Simulation summary

formula, symmetry, case, theory, remark, result
clean β-Ga2O3(010) surface, -, "surface O atom (bonded to 2 Ga, and to Mo of the adsorbate; 0.1 Å above the adsorbate-free surface's top heavy atom) beside the adsorbed product of the step MoO2Cl2 → MoO2Cl* + Cl*, surface concentration Γ = 0.73 nm⁻²", r²SCAN on r²SCAN+rVV10 geometries, "the surface is metastable, as it has a lower form; the product may have lower forms", "ground-state Bader charge of O -1.19 e; Bader atomic charge q(O) in the core-hole final state, hole charge counted -0.76 e"
CN adsorbed on Si-terminated IrSi(011) (axes b < a < c), -, -, rev-vdW-DF2, this method missed its lab check, "formation energy E_f with respect to gaseous CH4, NH3 and H2 2.37 eV"
clean Ru(0001), -, "ordered monolayer of the carboxylic acid C13H26O2 (R-COOH → RCOO* + ½ H2, R = dodecyl), Γ = 4.54 molecules nm⁻², 2/cell", r²SCAN+rVV10 on rev-vdW-DF2 geometries, this kind of calculation missed its lab check; such changes were mostly too negative, work function shift ΔΦ on coating -1.50 eV
electron-impact ion-pair formation from gas-phase RuClBr2 giving RuBr2⁺ and Cl⁻, -, -, PBE0-D3(BJ)//ωB97X-D3(BJ), not checked against measurements; a ground state's spin is unsure, 0 K thermochemical limit for the reaction 8.28 eV
an adatom of Co on free-standing monolayer phosphorene, -, -, HSE06, "the same atoms are lower as another defect; such sites, shapes and spins missed their lab check", net spin polarization N_↑ − N_↓ in the +1 charge state 2 μ_B; nearest-neighbor Co–P distance in charge state +1 2.26 Å; elevation of the cobalt atom above the sheet's outer plane of atoms with charge +1 1.20 Å; net Bader charge of Co in the +1 charge state 0.54 e; net spin polarization N_↑ − N_↓ in the 0 charge state 3 μ_B; nearest-neighbor Co–P distance in charge state 0 2.24 Å
initially clean Al(110) after adsorption of 17.8 Br atoms per nm², -, lateral cell area of 0.90 nm², r²SCAN+rVV10, "a rebuilt layer, which a real surface needn't reach; from a provisional projection", "initial mean ICOHP of intact Al–Al backbonds, surface Al later bonded to 1 added Br -1.92 eV; final-state average ICOHP of the unbroken back bonds to Al of surface Al atoms having 1 added Br neighbors -2.19 eV"
"a-InGaZnO4 (low density, 5.53 g/cc)", -, "O atom (bonded to 3 In and 1 Ga; 3.59 Å from the defect) at an O vacancy holding two H (charge +2; as one H on metal and a hydroxyl; the missing O was bonded to 3 In and 1 Ga; nearest metals Ga at 1.9 Å, In at 2.3 Å, In at 2.4 Å, In at 2.6 Å and In at 3.5 Å)", r²SCAN, "not checked against measurements; a learned potential made the glass; includes a lasting rearrangement of the glass; without the cell's charged background, about 0.2 eV higher per unit of positive charge; with the core hole its sign may differ", initial-state O 1s core-level shift (CLS) from the mean O binding energy in the defect-free film -0.07 eV; initial-state O 1s core-level binding energy shift relative to the same atom in the defect-free structure -0.01 eV
hexagonal Ti5Si3 (pentatitanium trisilicide), No. 193, Zn_i diffusion, r²SCAN, -, μ(Zn) at the transition state 0.0 μ_B; relaxation volume at the saddle point 15.6 Å3; closest Zn-Ti contact in the saddle-point configuration 2.27 Å; closest Zn-Si contact in the saddle-point configuration 2.87 Å
amorphous In-Ga-Zn-O (In:Ga:Zn = 3:1:1), -, "O atom (bonded to 3 In and 1 Ga at 1.90 to 2.24 Å), quenched structure 4, no defects", HSE06 on r²SCAN geometries, such values missed their lab check; a learned potential made the glass, ¹⁷O quadrupolar coupling constant C_Q -1.90 MHz
low quartz (silica), -, "Ge_Si–N_O center, charge +1, spin 1, about C1 symmetry, nucleus: Ge with 3 O at 1.70 to 1.71 Å and 1 N at 1.90 Å, part of the defect, 1.9 Å from the atom with the most spin", PBEsol on HSE06 geometries, -, C_Q(⁷³Ge) -46.3 MHz; ∫(ρ↑ − ρ↓) dV over the atom's Voronoi cell -0.003 electrons
SiI2N(C(CH3)(NCH3))(CH3)_ad → Me-amd_ad + SiI2_ad at the Si-terminated (011) surface of MnP-structured RhSi (b < a < c), -, "Me-amd: N,N'-dimethylacetamidinate", harmonic transition-state theory on rev-vdW-DF2, this method missed its lab check on barriers, "log10 of the forward rate coefficient in s⁻¹ at 200 °C 6.3; log10 of the forward rate coefficient in s⁻¹ at 300 °C 7.4; log10 of the forward rate coefficient in s⁻¹ at 400 °C 8.1; common logarithm of the rate constant of the back reaction in s⁻¹ per site, at 300 °C and unit coverages 4.6"
gas-phase reaction Fe(C6H6)(chd) → Fe(C6H6) + chd, -, "chd: 1,3-cyclohexadiene", PBE0-D3(BJ), -, "shortest Fe-C separation between the reactant's central atom and its leaving ligand 1.986 Å; d_max(Fe-C) to the leaving ligand in the reactant 2.039 Å; Wiberg-Mayer bond order to the leaving group (total) 1.93; Q_Bader(L), L = leaving ligand, reactant geometry -0.49 e; non-ZPE-corrected dissociation energy to fragments in their unrelaxed geometries 406 kJ mol⁻¹"
TiN, Fm-3m, "step along [011] on the (100) surface, unreconstructed, one layer high, from the vicinal (9 -1 1) surface with terraces 13.4 Å wide, lowest-energy edge termination in PBEsol at midway chemical potentials, whose least coordinated atom is N with 3 neighbours, with 0.5 more N atoms per period than the crystal and its terraces would have", r²SCAN+rVV10 on rescaled PBEsol geometries, such dipoles came out smaller than the few measured ones, electric dipole moment of one repeat length of step (positive for work function change ΔΦ < 0) -0.635 D
gaseous AlMeI2, -, name: diiodo(methyl)aluminium, r²SCAN-D4//ωB97X-D3(BJ), this method's mean absolute error is over its lab check's limit, ionisation energy (vertical) 9.09 eV
adsorbed WO2I2 on Si-terminated tetragonal WSi2(112), -, -, rev-vdW-DF2, "this method missed its lab check on binding energies; the surface itself rearranges; some starts fell apart, so it may be short-lived", "harmonic-oscillator adsorption free energy at 10 Pa, 200 °C -1.67 eV; harmonic-oscillator adsorption free energy at 10 Pa, 300 °C -1.38 eV; harmonic-oscillator adsorption free energy at 10 Pa, 400 °C -1.09 eV"
cubic intermetallic Cu2HfIn, No. 225, "orientation-averaged, single crystal, diffuse surface scattering (p = 0)", PBEsol + a Boltzmann size-effect model, not checked against measurements; its bulk resistivity comes from a calculation that missed its lab check, thin-film resistivity at 295 K and 5 nm thickness 24.7 uOhm cm; thin-film resistivity at 295 K and 10 nm thickness 18.7 uOhm cm; thin-film resistivity at 295 K and 20 nm thickness 15.6 uOhm cm; thin-film resistivity at 295 K and 50 nm thickness 13.8 uOhm cm
"1,2,4-triazole adsorbed on diamond(100)-(2×1), with one H on each dimer atom", -, "coverage 0.99 per nm², intact", ωB97M-V//r²SCAN+rVV10, not checked against measurements, ΔE_ads (negative means binding) -0.40 eV
SiI4 on Si-terminated TaSi2(10-12), -, -, optB88-vdW//rev-vdW-DF2, "the same calculation in rev-vdW-DF2 missed its lab check on binding energies; some starts fell apart, so it may be short-lived", "harmonic-oscillator adsorption free energy at 10 Pa, 200 °C 0.45 eV; harmonic-oscillator adsorption free energy at 10 Pa, 300 °C 0.71 eV; harmonic-oscillator adsorption free energy at 10 Pa, 400 °C 0.96 eV"
the transition state for diffusion of N into the Si-terminated ZrSi2(021) surface, -, "axes c < a < b, 1.6 N atoms/nm², between its most stable site up to 2.58 Å deep and that 2.58 to 5.16 Å deep", rev-vdW-DF2, -, height of N relative to the top atomic plane of the clean surface -3.42 Å; d_min(N–Si) 1.76 Å; d_min(N–Zr) 2.13 Å; atoms-in-molecules (AIM) charge of nitrogen -2.11 e
the aqueous oxidation of the Si-H bond of SiH(SiH3)2-H (a cluster model of silicon) by H2O2 with NH3, -, "3 further explicit waters, etchant at 1 mol/L, its parts already together, multistep oxidation", ωB97M-V/SMD//B3LYP-D4, this method missed its lab check, "relative Gibbs energy of the pre-reactive complex (25 °C, separated reactants as zero) 27.0 kJ mol⁻¹; first transition-state free energy referenced to the reactants at infinite separation (silicon–oxygen bond formation, 25 °C) 60.5 kJ mol⁻¹; G_rel of the intermediate (adduct, 25 °C, separated reactants as reference) 55.0 kJ mol⁻¹; G_rel of TS2 (H–O formation, Si–H and O–O scission, 25 °C, zero at isolated reactants) 112.9 kJ mol⁻¹; ΔG(separated reactants → product complex) at 25 °C -378.5 kJ mol⁻¹"
Al replacing Cu at the Σ5 (310) symmetric tilt boundary about [001] in the θ phase CuAl2, -, 1 antisite/0.91 nm², PBEsol, not checked against measurements, "Rice-Wang change in work of separation per antisite atom, with the antisite atom at its most stable site on either fracture surface (negative = embrittling) -0.96 eV"
one Sr atom on free-standing graphene with a Stone-Wales defect, -, -, RPBE on r²SCAN+rVV10 geometries, the same calculation in r2SCAN+rVV10 missed its lab check, "binding energy at the most stable site, relative to the free atom (positive = bound) 1.40 eV; saddle-point energy for passing through, measured from the free-atom limit 8.51 eV; energy of the most strongly bound site measured from the adatom state on the pristine sheet -1.03 eV; transition-state energy of through-layer migration, adatom on the pristine layer as reference 8.88 eV"
"neodymium-doped HfO2 in the polar Pca2_1 phase, Nd on 18.8% of cation sites with compensating V_O on 4.69% of O sites", -, "σ = 0, single SQS configuration, Hf26Nd6O61", HSE06 on r²SCAN+rVV10 geometries, not checked against measurements; the polar phase is strongly distorted; 4f levels left out, calculated band gap E_g (counting any defect levels) 5.16 eV
the gas-phase reaction CH2F2 → CH2F + F, -, -, RPBE//PBE0-D3(BJ), not checked against measurements, reaction enthalpy at 298 K 475.5 kJ mol⁻¹